{"formula": "rhombohedral TlAsSe2", "sg": "#160", "xc": "r²SCAN+SOC", "calculated smallest valence-to-conduction band gap at the same k-point [eV]": 0.702}